Simulation summary

Task: estimate the DFT-PBEsol result for alpha-rhombohedral B.
Answer: lowest optical phonon at the zone centre (negative if imaginary) 489.3 cm⁻¹

Q: What does r2SCAN+rVV10 give for SiC (space group P-6m2)?
A: The lowest optical phonon at the zone centre (negative if imaginary) is 63.09 cm⁻¹, the mean lattice thermal conductivity at 300 K is 91.91 W/(m K), the lattice thermal conductivity across the c axis at 300 K is 135.2 W/(m K) and the mean lattice thermal conductivity at 300 K with a single isotope of each element is 94.28 W/(m K).
In experiments on SiC (6H, P63mc), the thermal conductivity is 490 W/(m K) (single crystal, in the basal plane, 300 K, high purity). In experiments on SiC (phase not stated), the thermal conductivity is 4.9 W/(cm K), or 490 W/(m K) (approximate).

Q: What does SevenNet-0 (machine-learned potential) give for TiPdGe (space group P-62m)?
A: The lowest optical phonon at the zone centre (negative if imaginary) is 50.68 cm⁻¹.

Task: estimate the DFT-r2SCAN result for Pb4Se3Te (space group R-3m).
Answer: lowest optical phonon at the zone centre (negative if imaginary) 21.52 cm⁻¹

Q: What does rVV10 give for rhombohedral Sb2Te3 (space group R-3m) ([11-20]–[0001] shear strain: +1.2%)?
A: The lowest optical phonon at the zone centre (negative if imaginary) is 44.34 cm⁻¹.

Q: What does DFT-PBEsol give for Ge2Si2C (space group R3m) (under biaxial strain of -1.2% in the (0001) plane)?
A: The lowest optical phonon at the zone centre (negative if imaginary) is 39.59 cm⁻¹.

Task: estimate the rVV10 result for Al2S2IBr (space group Cm) ([010]–[100] shear strain: +2.4%).
Answer: lowest optical phonon at the zone centre (negative if imaginary) 38.00 cm⁻¹

Q: What does PET-MAD-S 1.6 (machine-learned potential) give for Sr2La4Pd3Pt3 (space group I4/mmm)?
A: The lowest optical phonon at the zone centre (negative if imaginary) is 26.83 cm⁻¹.

Q: What does MACE-MPA-0 (machine-learned potential) give for YNiB2 (space group Amm2) (pressurized to 6 GPa)?
A: The lowest optical phonon at the zone centre (negative if imaginary) is 146.3 cm⁻¹.

Task: estimate the DFT-PBEsol result for Cu3Au-type Pt3Sn (under biaxial strain of -1% in the (001) plane).
Answer: lowest optical phonon at the zone centre (negative if imaginary) 89.04 cm⁻¹

Task: estimate the DFT (LDA) result for SiGe7 (space group P-4m2) (uniaxial ε_[110] = -3%, ε⊥ = 0).
Answer: lowest optical phonon at the zone centre (negative if imaginary) 65.09 cm⁻¹

Task: estimate the DFT-r2SCAN result for InNbCu4 (space group F-43m).
Answer: lowest optical phonon at the zone centre (negative if imaginary) 96.38 cm⁻¹

Task: estimate the DFT-r2SCAN result for Cr3Si-type Ti3Pt (pressurized to 4.5 GPa).
Answer: lowest optical phonon at the zone centre (negative if imaginary) 121.0 cm⁻¹

Task: estimate the MACE-MPA-0+D3(BJ) (machine-learned potential) result for Ca3Sb2S4Te2 (space group R-3m) (under biaxial strain of +0.75% in the (0001) plane).
Answer: lowest optical phonon at the zone centre (negative if imaginary) 30.40 cm⁻¹

Q: What does DFT-HSE06 give for HfAgZn (space group P-6m2)?
A: The lowest optical phonon at the zone centre (negative if imaginary) is 80.03 cm⁻¹.

Q: What does DFT-r2SCAN give for Ba4PbO5 (space group I4) (+1% biaxial strain in the (001) plane)?
A: The lowest optical phonon at the zone centre (negative if imaginary) is -79.25 cm⁻¹, the mean electronic relative permittivity is 4.495, the long-wavelength refractive index (mean over directions) is 2.120 and the birefringence (extraordinary less ordinary index) is -0.050.

Task: estimate the DFT-HSE06 result for WMoPt4 (space group P4/mmm) ([001] axis strained uniaxially by +0.8%).
Answer: lowest optical phonon at the zone centre (negative if imaginary) 46.15 cm⁻¹

Task: estimate the DFT (LDA) result for CdAs2 (space group I4122).
Answer: lowest optical phonon at the zone centre (negative if imaginary) 48.66 cm⁻¹

Task: estimate the MACE-MPA-0 (machine-learned potential) result for Y3LuB4 (space group Cm) (under biaxial strain of -0.8% in the (001) plane).
Answer: lowest optical phonon at the zone centre (negative if imaginary) 78.96 cm⁻¹

Task: estimate the rev-vdW-DF2 result for BaScAgS2Se (space group Cmcm).
Answer: lowest optical phonon at the zone centre (negative if imaginary) 42.89 cm⁻¹

Task: estimate the DFT-HSE06 result for Ti3FeAl4 (space group P4/mmm).
Answer: lowest optical phonon at the zone centre (negative if imaginary) 111.6 cm⁻¹

Q: What does DFT-PBEsol give for monoclinic InNbO4 (pressurized to 4 GPa)?
A: The lowest optical phonon at the zone centre (negative if imaginary) is 117.2 cm⁻¹.

Q: What does DFT-HSE06 give for half-Heusler TiPtGe (space group F-43m) (-1% uniaxial strain along [001])?
A: The lowest optical phonon at the zone centre (negative if imaginary) is 204.3 cm⁻¹.

Q: What does DFT-PBEsol give for Ba2FeTaO6 (space group Fm-3m) (lattice parameters set to Ba2AlTaO6 values)?
A: The lowest optical phonon at the zone centre (negative if imaginary) is 132.3 cm⁻¹.